Computed values

## NiHfTe4 (P2/m)
r²SCAN+rVV10 results
magnetic moment: 0.00 μB/atom

## Ni₃La₄Ca₂N₆ (I4mm, tetragonal)
r2SCAN results
density: 5.94 g/cm³
energy above competing phases: 15 meV/atom
cohesive energy: 5.29 eV/atom
states at Fermi level: 0.06 per eV per atom

## WFe₆O₁₂ (R3̄, rhombohedral)
HSE06 results
theoretical band gap: 3.22 eV

## PtSrSe₂ (Cmcm, orthorhombic)
PET-MAD, harmonic, on a structure that the potential relaxed and DFT didn't results
lowest optical phonon at Γ (negative if imaginary) by a learned potential: -20 cm⁻¹
highest phonon at Γ without the LO shift by a learned potential: 238 cm⁻¹
lowest phonon among the waves that double the cell (negative if imaginary) by a learned potential: 8 cm⁻¹
most imaginary phonon (negative, or 0 if there is none) by a learned potential: -20 cm⁻¹
top of the phonon spectrum by a learned potential: 242 cm⁻¹

## GaCO₃F (P2₁, monoclinic)
r²SCAN+rVV10 results
magnetic moment: 0.00 μB/atom

## Ti₅K₂Te₈ (P2/m, monoclinic)
r2SCAN results
density: 5.33 g/cm³
energy above competing phases: 26 meV/atom
cohesive energy: 3.83 eV/atom
states at Fermi level: 0.30 per eV per atom

## BiFr₅H₂ (Cmmm, orthorhombic)
r²SCAN+rVV10 results
formation energy: -0.34 eV/atom

## Be19SiO2N10 (P63/mmc)
diffusion Monte Carlo on cohesion (with LDA's fixed nodes) results
cohesive energy by diffusion Monte Carlo: 4.91 eV per atom

## Y₂SbS₃ (P3̄m1, trigonal)
r²SCAN+rVV10 results
density: 4.04 g/cm³
energy above competing phases: 109 meV/atom
cohesive energy: 5.37 eV/atom

## Fe₂AgNaS₄ (P2₁, monoclinic)
r2SCAN results
shear modulus: 14 GPa
Young's modulus: 37 GPa

## Mn₇V₂Nb₃ (P4/mmm, tetragonal)
r²SCAN+DMFT at 600 K with a fixed double counting, paramagnetic results
paramagnet's gap by DMFT: 0.0 eV
largest instantaneous local moment along one axis by DMFT: 2.80 μB
paramagnet's largest lasting local moment along one axis by DMFT: 2.11 μB

## Sc5C2 (R-3m)
r2SCAN results
volume: 19.2 Å³/atom

## Fe₄MgSrO₈ (P2₁, monoclinic)
HSE06 results
formation energy: -2.06 eV/atom

## Mg6CoFe16CrO31N (P1)
r2SCAN results
bulk modulus: 179 GPa

## Cs3Mn3InAsF9 (I-42m)
r2SCAN results
formation energy: -2.64 eV/atom

## AlHfMg (C2/m, monoclinic), spin-paired calculation
r2SCAN results
formation energy: -0.28 eV/atom